Simulation summary

formula	symmetry	case	functional	remark	result
monoclinic ZrO2	P21/c	Mg_{Zr}–C_{O} pair, charge 0, spin 1, on the O site with 3 Zr at a mean 2.09 Å, about C1 symmetry, nucleus: O with 3 Zr at 2.15 to 2.21 Å and 1 Mg at 2.27 Å, 2.7 Å from the atom with the most spin	HSE06	-	¹⁷O isotropic hyperfine coupling constant -9.24 MHz; ¹⁷O dipolar hyperfine coupling T (A∥ = a_iso + 2T) -2.28 MHz; ¹⁷O quadrupole coupling constant 0.91 MHz; asymmetry parameter of the electric-field-gradient (EFG) tensor 0.89; net spin within the atom's Voronoi cell 0.038 electrons; s-orbital spin population in the atom's PAW sphere 0.002 electrons
monoclinic HfO2	P21/c	F on O's site next to Sr on Hf's site, charge 0, spin 1/2, on the O site with 3 Hf at a mean 2.08 Å, about C1 symmetry, nucleus: O with 1 O at 2.09 Å and 4 Hf at 2.19 to 2.43 Å, 2.09 Å from the atom with the most spin	PBEsol on HSE06 geometries	this charge is never the stable one	¹⁷O isotropic hyperfine coupling constant -59.1 MHz; ¹⁷O dipolar hyperfine coupling T (A∥ = a_iso + 2T) -60.5 MHz; ¹⁷O quadrupole coupling constant -5.58 MHz; net spin within the atom's Voronoi cell 0.384 electrons
alpha-Al2O3	-	Mg_{Al}–Ca_{Al} pair, charge -1, spin 1/2, about C1 symmetry, nucleus: O with 4 Al at 1.86 to 1.98 Å, 4.93 Å from the atom with the most spin	PBEsol on HSE06 geometries	-	¹⁷O isotropic hyperfine coupling constant -2.34 MHz; ¹⁷O dipolar hyperfine coupling T (A∥ = a_iso + 2T) -4.41 MHz; ¹⁷O quadrupole coupling constant 2.04 MHz; net spin within the atom's Voronoi cell 0.026 electrons